First-principles data

Within DFT (r2SCAN), La2MgIn (Pm-3m) is found to have a crystal density of 5.52 g/cm3, a decomposition energy ΔE_d (compound minus competing phases) of 34 meV/atom, an E_coh of 3.38 eV atom⁻¹ and a density of states at the Fermi level of 1.15 per eV per atom. Within DFT (r2SCAN), Cu4GeO4 (Pcca) is found to have a crystal density of 6.49 g/cm3, a decomposition energy ΔE_d (compound minus competing phases) of 64 meV/atom and an E_coh of 4.31 eV atom⁻¹. LaCu3O2(CO3) (P-1) was studied in r²SCAN+rVV10, where its crystal density equals 5.64 g/cm3, its decomposition energy ΔE_d (compound minus competing phases) equals 59 meV/atom and its E_coh equals 5.52 eV atom⁻¹. Within r²SCAN+rVV10, GaSb3O6 (R3c) is found to have a crystal density of 4.62 g/cm3, a decomposition energy ΔE_d (compound minus competing phases) of 114 meV/atom and an E_coh of 4.36 eV atom⁻¹. Within r²SCAN+rVV10, Sc4As3 (R-3m) is found to have a crystal density of 4.37 g/cm3, a decomposition energy ΔE_d (compound minus competing phases) of 113 meV/atom, an E_coh of 5.02 eV atom⁻¹ and a density of states at the Fermi level of 0.49 per eV per atom. NbVO4F2 (P-1) was studied in r²SCAN+rVV10, where its crystal density equals 4.17 g/cm3, its decomposition energy ΔE_d (compound minus competing phases) equals 25 meV/atom and its E_coh equals 5.99 eV atom⁻¹. Within r²SCAN+rVV10, Zn3AlAs3 (P6_3mc) is found to have a crystal density of 5.13 g/cm3, a decomposition energy ΔE_d (compound minus competing phases) of 35 meV/atom and an E_coh of 2.85 eV atom⁻¹. SrGaSn5 (Cm) was studied in DFT (r2SCAN), where its crystal density equals 5.69 g/cm3, its decomposition energy ΔE_d (compound minus competing phases) equals 52 meV/atom, its E_coh equals 3.22 eV atom⁻¹ and its density of states at the Fermi level equals 0.05 per eV per atom. Within DFT (r2SCAN), Mg3ScAlN4 (C2/c) is found to have a crystal density of 3.18 g/cm3, a decomposition energy ΔE_d (compound minus competing phases) of 16 meV/atom and an E_coh of 4.89 eV atom⁻¹. Within DFT (r2SCAN), CaMn4C4 (I4/m) is found to have a crystal density of 5.33 g/cm3, a decomposition energy ΔE_d (compound minus competing phases) of 118 meV/atom, an E_coh of 5.06 eV atom⁻¹ and a density of states at the Fermi level of 0.34 per eV per atom. Within r²SCAN+rVV10, InSnGeN3 (Pmn21) (no spin) is found to have a crystal density of 6.39 g/cm3 and an E_coh of 4.18 eV atom⁻¹. Within DFT (r2SCAN), Sr2OsC2 (P-3m1) is found to have a crystal density of 6.06 g/cm3, an E_coh of 5.43 eV atom⁻¹ and a density of states at the Fermi level of 0.148 per eV per atom. Within r²SCAN+rVV10, Y2Mn3P4 (Pnma) is found to have a crystal density of 4.31 g/cm3, a decomposition energy ΔE_d (compound minus competing phases) of 64 meV/atom, an E_coh of 4.80 eV atom⁻¹ and a density of states at the Fermi level of 0.15 per eV per atom. BeB2O4 (Pc) was studied in DFT (r2SCAN), where its crystal density equals 3.20 g/cm3, its decomposition energy ΔE_d (compound minus competing phases) equals 37 meV/atom and its E_coh equals 6.60 eV atom⁻¹. FeAlGe2 (Cmce) was studied in DFT (r2SCAN), where its crystal density equals 6.15 g/cm3, its decomposition energy ΔE_d (compound minus competing phases) equals 208 meV/atom, its E_coh equals 3.92 eV atom⁻¹ and its density of states at the Fermi level equals 0.41 per eV per atom. Within DFT (r2SCAN), HfW4C5 (R-3m) is found to have a crystal density of 14.93 g/cm3, an E_coh of 7.77 eV atom⁻¹ and a density of states at the Fermi level of 0.32 per eV per atom.